CdZnS2 (P3m1), (11-20) surface, 6.0 Å film by DFT-LDA (remark: doubtful: it includes the strain energy of another functional's geometry) => surface energy σ 0.51 J m⁻²
BeZnO2 (beryllium zinc oxide) (P3m1), (11-20) face, thickness t = 8.9 Å by DFT-LDA => surface energy σ 1.16 J m⁻²
CoNiSi2 (P21), (100) surface, 13.2 Å film by DFT (PBE) (remark: doubtful: it includes the strain energy of another functional's geometry) => surface energy σ 1.71 J m⁻²
CuPt-ordered GaAlAs2 (11-20), thickness t = 12.1 Å by PET-OMAD-S (machine-learned potential) => surface energy σ 0.71 J m⁻²
WMo intermetallic (Cmmm), (010) face, thickness t = 8.9 Å by SevenNet-0 (machine-learned potential) => surface energy σ 2.98 J m⁻²
hcp technetium (0001), thickness t = 8.8 Å by PET-OMat-S (machine-learned potential) => surface energy σ 2.12 J m⁻²
Rb2CaHfSe4 (rubidium calcium hafnium selenide) (C2/m), (010) face, thickness t = 6.1 Å by PET-MAD-S 1.6 (machine-learned potential) => surface energy σ 0.58 J m⁻²
LuNi4As2 (lutetium nickel arsenide) (P4_2/mnm), (001) face, thickness t = 9.3 Å by DFT (PBE) (remark: doubtful: it includes the strain energy of another functional's geometry) => surface energy σ 1.52 J m⁻²
HfTiSi4 (hafnium titanium silicide) (F222), (110) face, thickness t = 4.2 Å by PET-OMat-S (machine-learned potential) => surface energy σ 1.79 J m⁻²
orthorhombic palladium monogermanide (010), thickness t = 7.2 Å by r2SCAN meta-GGA (remark: doubtful: it includes the strain energy of another functional's geometry) => surface energy σ 1.26 J m⁻²
ZrSiC2 (11-20) (P6_3mc), thickness t = 4.9 Å by DFT (PBE) (remark: doubtful: it includes the strain energy of another functional's geometry) => surface energy σ 1.49 J m⁻²
rock-salt cadmium telluride (110), thickness t = 12.9 Å by MACE-MPA-0 (machine-learned potential) => surface energy σ 0.24 J m⁻²
MgV2O6 (magnesium metavanadate) (C2/m), (010) face, thickness t = 3.5 Å by DFT (PBEsol) (remark: doubtful: it includes the strain energy of another functional's geometry) => surface energy σ 0.36 J m⁻²
Pt2GeSi (100) (Pmma), thickness t = 9.8 Å by vdW-DF-C09 (remark: doubtful: it includes the strain energy of another functional's geometry) => surface energy σ 1.06 J m⁻²
fcc copper (001), thickness t = 7.1 Å by r2SCAN meta-GGA (remark: doubtful: it includes the strain energy of another functional's geometry) => surface energy σ 1.72 J m⁻² [measured: Cu (Fm-3m): mean surface energy = 1.65 J/m² (solid-vapor)]
PtSeTe (11-20) (P3m1), thickness t = 9.8 Å by DFT-LDA (remark: doubtful: it includes the strain energy of another functional's geometry) => surface energy σ 1.10 J m⁻²